Simulation summary

- Au2Bi2O2SSe (space group P4mm): GW (G0W0 from r2SCAN) calculated band gap Eg 0.49 eV
- Ba2LiAg3Sn4 (space group P-4m2): BEEF-vdW calculated band gap Eg 0.00 eV